hydroxylated m-HfO2(-111) slab carrying 2.3 terminal OH and 2.3 bridging OH groups per square nanometre, reaction O-H* + SiBr4 → O-SiBr3* + HBr (first ligand exchange), 1.31 nm² cell; HSE06-D3(BJ)//r2SCAN+rVV10 (remark: not checked against measurements); reactant adsorption energy (negative if bound) -2.05 eV; overall reaction energy at the most favourable site found (isolated reactants → isolated products) -1.64 eV; energy of reaction with all products still adsorbed, relative to the isolated reactants -1.13 eV
SiH3CH3 on the Ni-terminated (100) surface of δ-Ni2Si (axes b < a < c) bearing 2.9 PF3 species per nm², 1.05 nm² cell; optB88-vdW//rev-vdW-DF2 (remark: the same calculation in rev-vdW-DF2 missed its lab check on clean surfaces; it may split as it lands); Ead (negative = bound) -1.60 eV; change in E_ads with respect to the pristine surface (positive = less strongly bound) 0.07 eV
Ag3Sn (space group Pmmn), D0a structure, axes b < c < a, in shear on (010) along [001], other stresses relaxed; RPBE; true stress in shear at 12.2% strain 1.64 GPa; true stress in shear at 14% strain 1.46 GPa
Ga2O3 in the amorphous state, O atom (bonded to 3 Ga; 3.29 Å from the defect) at interstitial H (charge +1; as a hydroxyl; nearest metals Ga at 2.4 Å, Ga at 2.4 Å, Ga at 2.6 Å, Ga at 2.7 Å and Ga at 3.4 Å); DFT-r2SCAN (remark: not checked against measurements; a learned potential made the glass; without the cell's charged background, about 0.2 eV higher per unit of positive charge; with the core hole its sign may differ); initial-state O 1s core-level binding energy shift relative to the O average in the defect-free film 0.16 eV; initial-state chemical shift of the O 1s XPS binding energy from the same atom's defect-free value 0.11 eV
rutile O2Ti, Cr_Ti defect, charge +2, atom: Ti with 6 O at 1.84 to 2.22 Å, 3.6 Å from the defect; HSE06 ΔSCF on r2SCAN geometries (remark: such values missed their lab check, which had only other elements); ΔBE(Ti 2p) vs. defect-free bulk -0.16 eV
RhSi (space group P213), free-standing 0.44 nm diameter [110] nanowire, 8 atoms per repeat, as Rh4Si4, 300 K, current along the wire; PBEsol on rescaled r2SCAN geometries (remark: not checked against measurements; partly reconstructed from the ideal cut; run without spin, though it may be magnetic); ballistic Landauer conductance at μ − EF = -0.1 eV 1.52 G₀
amorphous In-Ga mixed oxide with a molar In-to-Ga ratio of 1:5, O atom (bonded to 3 Ga; 2.92 Å from the defect) at an O vacancy (charge 0; the missing O was bonded to 1 In and 2 Ga; nearest metals Ga at 1.6 Å, Ga at 2.1 Å, In at 2.2 Å, Ga at 3.0 Å and Ga at 3.3 Å); HSE06 on r2SCAN geometries (remark: such values missed their lab check; a learned potential made the glass); ¹⁷O C_Q 4.98 MHz
tetragonal BaO3Ti (space group P4mm), Au_Ti defect, with the pure elements as reservoirs; rev-vdW-DF2 with HSE06 band edges (remark: the perfect host is probably unstable at 0 K; not checked against measurements); formation energy with the Fermi level at midgap 10.32 eV; stable charge state q at midgap EF -1 e
O interstitial near the amorphous Al2O3/amorphous SiO2 interface, 2.6 Å into the amorphous Al2O3 from interface 1, bonded to 1 Al + 1 Si at charge +1, bonded to 1 Al + 1 Si at charge -2; TASK (remark: one site in one model; the glass itself may hold the carrier; includes a wider rearrangement of the stack; the defect moves or rebonds away from this site; not converged with the cell's size; its depth differs with its charge; the same calculation in HSE06 missed its lab check); +1/-1 CTL referenced to the VBM of amorphous Al2O3 0.00 eV
hydrogen transfer from adsorbed SiH2OCH3 to the Si-terminated HfSi(210) surface (b < c < a setting) to form adsorbed SiHOCH3; r2SCAN+rVV10//rev-vdW-DF2 (remark: not checked against measurements); reaction energy for separately adsorbed reactants and products 0.17 eV
single Co adatom on Ta(110) with Ir in a quarter of its top layer; r2SCAN+rVV10 (remark: this method missed its lab check on metal adatoms; the added element's arrangement is assumed); adsorption energy relative to the free atom (negative = bound) -4.476 eV
(100) silicon with a 2×1 dimer reconstruction and every dimer atom singly I-terminated, etch step (*Si)2(*SiI)SiI + H2O(g) → (*Si)2SiI(OH) + *SiHI (H2O breaking the Si-Si dimer bond), 1.18 nm² cell; rev-vdW-DF2//r2SCAN+rVV10 (remark: not checked against measurements; includes the strain of a crowded layer); reactant adsorption energy (negative if bound) -0.16 eV; reaction energy from separated reactants to product 0.63 eV
layered hexagonal phase of GaN containing calcium at 16.7% and silicon at 16.7% of the cation sites, constrained to stay flat, clamped to the wurtzite phase's (0001) plane at +2% biaxial strain, one quasi-random Ga32Ca8Si8N48 cell; DFT-r2SCAN (remark: not checked against measurements); a-axis length 3.306 Å; lattice constant c 4.919 Å
amorphous In2O3, In atom (bonded to 6 O at 2.09 to 2.34 Å), defect-free, quenched sample 7; LAK on r2SCAN geometries (remark: such values missed their lab check, which had only other elements; a learned potential made the glass); ¹¹⁵In quadrupolar coupling constant C_Q -280 MHz
gas-phase reaction of Sn(CH3)4 with CH3C(O)OH to form Sn(CH3C(O)O)(CH3)3 by proton transfer and CH4 elimination; transition-state theory with Eckart tunneling on r2SCAN-D4//ωB97X-D3(BJ) (remark: the same calculation in ωB97M-V missed its lab check on rates); log10 k at 100 °C (high-pressure limit, k in cm³ molecule⁻¹ s⁻¹) -25.6; log10 k at 200 °C (high-pressure limit, k in cm³ molecule⁻¹ s⁻¹) -23.3; log10 k at 300 °C (high-pressure limit, k in cm³ molecule⁻¹ s⁻¹) -21.7; log10 k at 400 °C (high-pressure limit, k in cm³ molecule⁻¹ s⁻¹) -20.6
amorphous 2:3:1 indium-gallium-zinc oxide, O atom (bonded to 2 In and 2 Ga; 3.11 Å from the defect) at an O vacancy (charge 0; the missing O was bonded to 2 Ga and 1 Zn; nearest metals Ga at 1.6 Å, Ga at 1.7 Å, Zn at 2.7 Å, Ga at 3.4 Å and Zn at 3.5 Å); HSE06 on r2SCAN geometries (remark: such values missed their lab check; a learned potential made the glass); ¹⁷O C_Q 3.81 MHz